DFT results

anatase TiO2 (I41/amd), Ge on Ti's site, net spin 1 μB at charge +1 and 0 μB at charge 0 by DFT (r2SCAN) (remark: one charge would lose its carrier to a band; such values missed their lab check) -> 1D effective phonon energy ħΩ, charge +1, +1/0 CCD 31 meV, reorganization energy in charge state 0, from the optimized geometry of charge state +1 1.03 eV, electron–phonon coupling strength (Huang–Rhys factor) in charge state 0, from the geometry of charge state +1 19, 1D effective phonon energy ħΩ, charge 0, +1/0 CCD 47 meV, emission FWHM at 0 K for electron capture in charge state +1 0.62 eV
bixbyite In2O3 (Ia-3), Te on O's site, net spin 1 μB at charge +3 and 0 μB at charge +2, in a metastable form at charge +3 by DFT (r2SCAN) (remark: it has rearranged away from the named sites; one charge is never the lowest (negative U); such values missed their lab check) -> 1D effective phonon energy ħΩ, charge +3, +3/+2 CCD 13 meV, reorganization energy in charge state +2, from the optimized geometry of charge state +3 0.88 eV, electron–phonon coupling strength (Huang–Rhys factor) in charge state +2, from the geometry of charge state +3 67, 1D effective phonon energy ħΩ, charge +2, +3/+2 CCD 10 meV, emission FWHM at 0 K for electron capture in charge state +3 0.34 eV
m-ZrO₂, iron dopant on a zirconium site, net spin 4 μB at charge 0 and 5 μB at charge -1 by hybrid DFT (HSE06) (remark: the spin is unsure; such values missed their lab check) -> 1D effective phonon energy ħΩ, charge 0, 0/-1 CCD 34 meV, reorganization energy in charge state -1, from the optimized geometry of charge state 0 1.25 eV, electron–phonon coupling strength (Huang–Rhys factor) in charge state -1, from the geometry of charge state 0 31, 1D effective phonon energy ħΩ, charge -1, 0/-1 CCD 35 meV, emission FWHM at 0 K for electron capture in charge state 0 0.61 eV
monoclinic HfO2 (P21/c), Sr on Hf's site next to a vacancy of O, on the O site with 3 Hf neighbours at a mean 2.08 Å, net spin 1 μB at charge +1 and 0 μB at charge 0 by DFT (r2SCAN) (remark: one charge is never the lowest (negative U); one charge would lose its carrier to a band; such values missed their lab check) -> 1D effective phonon energy ħΩ, charge +1, +1/0 CCD 19 meV, reorganization energy in charge state 0, from the optimized geometry of charge state +1 1.03 eV, electron–phonon coupling strength (Huang–Rhys factor) in charge state 0, from the geometry of charge state +1 28, 1D effective phonon energy ħΩ, charge 0, +1/0 CCD 30 meV, emission FWHM at 0 K for electron capture in charge state +1 0.59 eV
zincblende CdTe, vacant cadmium site, net spin 1 μB at charge -1 and 0 μB at charge -2 by hybrid DFT (HSE06) (remark: one charge is never the lowest (negative U); such values missed their lab check) -> 1D effective phonon energy ħΩ, charge -1, -1/-2 CCD 6 meV, reorganization energy in charge state -2, from the optimized geometry of charge state -1 0.27 eV, electron–phonon coupling strength (Huang–Rhys factor) in charge state -2, from the geometry of charge state -1 33, 1D effective phonon energy ħΩ, charge -2, -1/-2 CCD 7 meV, emission FWHM at 0 K for electron capture in charge state -1 0.13 eV